According to r2SCAN with HSE06's shift, a-Sn₁₅Ge₃₅Te₃₅Se₁₅ (at.%) (remark: a learned potential made the glass) has an index of refraction at 1550 nm of 4.642.

According to r2SCAN+rVV10, a-(SiO₂)₀.₆₂₉(La₂O₃)₀.₁₄₃(TiO₂)₀.₂₂₉ (remark: a learned potential made the glass) has a mass density of 3.701 g/cm3, a Young's modulus of elasticity of 72.5 GPa, a mean number of nearest neighbours around a cation of 4.99, an average bond distance of 2.010 Å and a ΔE_form of -3.24 eV/atom.

According to r2SCAN+rVV10, a-C₉₄H₆ (mass density 2.391 g cm⁻³) (remark: a learned potential made the glass) has a Young's modulus of elasticity of 323 GPa, a ⟨CN⟩ of 3.22, an average bond distance of 1.457 Å, a ΔE_form of 0.555 eV/atom and a pressure P of 1.3 GPa.

According to r2SCAN meta-GGA, a-Ge₃₅Sb₁₅S₅₀ (at.%) (remark: a learned potential made the glass) has a static relative permittivity εr of 14.9.

At the r2SCAN+rVV10 level, a-As₁₃Te₃₁Se₅₆ (at.%) (remark: a learned potential made the glass) shows a mass density of 4.833 g/cm3, a Young's modulus of elasticity of 14.9 GPa, a ⟨CN⟩ of 2.20, an average bond distance of 2.528 Å and a ΔE_form of 0.0604 eV/atom.

At the r2SCAN with HSE06's shift level, a-Si₁₈Sb₂₆Te₄₂Se₁₄ (at.%) (remark: a learned potential made the glass) shows an index of refraction at 1550 nm of 3.518.

According to r2SCAN+rVV10, amorphous Zn51Ge23W20Ga6 oxide (remark: a learned potential made the glass) has a mass density of 5.543 g/cm3, a Young's modulus of elasticity of 66.7 GPa, a mean number of nearest neighbours around a cation of 4.49, an average bond distance of 1.898 Å and a ΔE_form of -1.85 eV/atom.

At the r2SCAN+rVV10 level, amorphous Sb40S50Se10 (remark: a learned potential made the glass) shows a mass density of 4.228 g/cm3, a Young's modulus of elasticity of 17.1 GPa, a ⟨CN⟩ of 2.51, an average bond distance of 2.520 Å and a ΔE_form of -0.215 eV/atom.